First-principles data

HSE06 hybrid DFT predicts that the (100) face of TiSiO4 (titanium orthosilicate) (space group No. 113) (slab thickness = 4.4 Å) has a theoretical minimum direct band gap of 5.066 eV.

HISS gives the (11-20) face of AlInSe2 (space group No. 160) (slab thickness = 5.6 Å) a theoretical minimum direct band gap of 1.680 eV.

HSE06 hybrid DFT predicts that the (001) face of TiLu2O5 (space group No. 63) (slab thickness = 10.3 Å) has a theoretical minimum direct band gap of 4.522 eV.

r2SCAN meta-GGA predicts that the (001) face of Pb4S3Se (space group No. 11) (slab thickness = 11.9 Å) has a theoretical minimum direct band gap of 1.574 eV.